Simulation summary

Cu2HgIn2Se5 (Cm) by r2SCAN => average Hg-site bond length (4 nearest neighbors) 2.683 Å
Hg3AsCl3 (Pm) by r2SCAN => average Hg-site bond length (4 nearest neighbors) 2.726 Å
AgHgInTe3 (Cm) by r2SCAN => average Hg-site bond length (4 nearest neighbors) 2.853 Å
ordered HgAlSe0.5Te1.5 (C2) by r2SCAN => average Hg-site bond length (4 nearest neighbors) 3.105 Å
Hg2MgZn3S6 (Pm) by r2SCAN => average Hg-site bond length (4 nearest neighbors) 2.532 Å
IrHgS4 (P2/m) by r2SCAN => average Hg-site bond length (4 nearest neighbors) 2.566 Å